Simulation summary

Within r²SCAN, VCoNi14 [Amm2, No. 38] is found to have a density of electronic states at εF of 1.13 per eV per atom.